DFT results

Q: What does GAM give for a neutral S vacancy in eldfellite (NaFeS2O8) (36-atom cell) (remark: not the ground state)?
A: The total magnetization of the cell is 13 μ_B and the largest on-site spin moment is 4.023 μ_B.

Q: What does MS0 give for a neutral La-on-Ag antisite (6-fold site) in Ag3 La1 Sb2 in P-3m1 (36-atom cell) (remark: doubtful: the moment doesn't fit the electron count, so bands are partly filled on this k-mesh)?
A: The total magnetization of the cell is 0.936 μ_B and the largest on-site spin moment is 0.162 μ_B.

Task: estimate the r2SCAN+rVV10 result for a Fe substitutional on Mg in akimotoite (magnesium metasilicate) (1 in 8).
Answer: total magnetization of the cell 4 μ_B and largest on-site spin moment 3.468 μ_B

Q: What does DFT-r2SCAN give for a neutral N vacancy (5-fold site) in Mg3 Mn1 N3 in Cmcm (28-atom cell)?
A: The total magnetization of the cell is 1 μ_B and the largest on-site spin moment is 2.912 μ_B.

Q: What does rVV10 give for a Sb substitutional on Sn (next to 3 Br and 3 I) in Br2 I4 Sn3 in P-3m1 (1 in 12) (remark: doubtful: the moment doesn't fit the electron count, so bands are partly filled on this k-mesh)?
A: The total magnetization of the cell is 0.556 μ_B and the largest on-site spin moment is 0.197 μ_B.

Q: What does DFT-PBEsol give for a neutral In vacancy (site 1 of 2) in In1 N2 Sc1 in Pmmm (24-atom cell) (remark: doubtful: the moment doesn't fit the electron count, so bands are partly filled on this k-mesh)?
A: The total magnetization of the cell is 1.404 μ_B and the largest on-site spin moment is 0.306 μ_B.

Q: What does AK13 give for a neutral Sc vacancy (site 2 of 3) in In1 N8 Sc6 Y1 in P4/mmm (32-atom cell) (remark: doubtful: the moment doesn't fit the electron count, so bands are partly filled on this k-mesh)?
A: The total magnetization of the cell is 2.475 μ_B and the largest on-site spin moment is 0.296 μ_B.

Q: What does AK13 give for an O substitutional on F (site 1 of 2) in CaIrO3-type NaCoF3 (1 in 18)?
A: The total magnetization of the cell is 19 μ_B and the largest on-site spin moment is 2.921 μ_B.

Q: What does DFT-r2SCAN give for a N substitutional on O in Ca1 F1 O1 in C2/m (12.5% N)?
A: The total magnetization of the cell is 1 μ_B and the largest on-site spin moment is 0.393 μ_B.

Q: What does DFT-r2SCAN give for an As substitutional on Al in gadolinium aluminate perovskite (1 in 8)?
A: The total magnetization of the cell is 56 μ_B and the largest on-site spin moment is 6.926 μ_B.

Task: estimate the DFT-PBEsol result for a neutral U vacancy in rocksalt uranium antimonide (32-atom cell) (remark: doubtful).
Answer: total magnetization of the cell 38.13 μ_B

Q: What does rVV10 give for a Cu substitutional on Mg in Ca2 Mg1 O3 in P-3m1 (1 in 4)?
A: The total magnetization of the cell is 1 μ_B and the largest on-site spin moment is 0.557 μ_B.

Task: estimate the DFT-PBEsol result for a Sb substitutional on Al in 3C-aluminum nitride (1 in 27) (remark: doubtful).
Answer: total magnetization of the cell 0.444 μ_B and largest on-site spin moment 0.061 μ_B

Q: What does TM give for a Fe substitutional on Zn in ilmenite-type zinc metastannate in R-3 (1 in 8)?
A: The total magnetization of the cell is 4.074 μ_B and the largest on-site spin moment is 3.639 μ_B.

Q: What does r2SCAN+rVV10 give for a Hg substitutional on Ag in Ag1 F6 V1 in R-3 (1 in 4)?
A: The total magnetization of the cell is 1 μ_B and the largest on-site spin moment is 0.331 μ_B.

Q: What does SOGGA11-X give for a neutral Rb vacancy in Bi2 Ca2 Cs1 Rb1 in P4mm (24-atom cell)?
A: The total magnetization of the cell is 1 μ_B and the largest on-site spin moment is 0.319 μ_B.

Q: What does DFT-HSE06 give for Nb substituting for Zr (site 2 of 2) in Hf2Zr3CrN6 in P-3m1 (1 in 9)?
A: The total magnetization of the cell is 4.946 μ_B and the largest on-site spin moment is 2.183 μ_B.

Task: estimate the DFT-r2SCAN result for a Br substitutional on S (site 2 of 4) in Mn1 S4 Sb2 in P-1 (1 in 16) (remark: not the ground state; doubtful: the moment doesn't fit the electron count, so bands are partly filled on this k-mesh).
Answer: total magnetization of the cell 20.33 μ_B and largest on-site spin moment 4.460 μ_B

Task: estimate the PBEsol+U result for a Nb substitutional on Ge in spinel nickel germanate (1 in 4).
Answer: total magnetization of the cell 15.05 μ_B and largest on-site spin moment 1.776 μ_B

Task: estimate the DFT-PBEsol result for an In substitutional on Ge in α-cristobalite germania (1 in 8).
Answer: total magnetization of the cell 1 μ_B and largest on-site spin moment 0.198 μ_B

Task: estimate the r2SCAN+rVV10 result for a Ga substitutional on vanadium (site 3 of 3) in O8 Sn1 V3 in P1 (1 in 9).
Answer: total magnetization of the cell 7 μ_B and largest on-site spin moment 0.946 μ_B

Task: estimate the PBEsol+SOC result for an Ir substitutional on Ti in geikielite (magnesium metatitanate) in R-3 (1 in 8) (remark: doubtful).
Answer: total magnetization of the cell 0.295 μ_B, largest on-site spin moment 0.192 μ_B and largest absolute orbital contribution to an atom's magnetic moment 0.345 μ_B

Task: estimate the DD-r2SCANH result for a vanadium substitutional on Se (site 1 of 2) in gamma-indium monoselenide (1 in 14).
Answer: total magnetization of the cell 5 μ_B and largest on-site spin moment 3.244 μ_B

Q: What does DFT-HSE06 give for a neutral Mn-on-Zr antisite (site 1 of 2) in Mn1 S6 Ti1 Zr2 in R3 (30-atom cell) (remark: doubtful)?
A: The total magnetization of the cell is 16 μ_B and the largest on-site spin moment is 4.364 μ_B.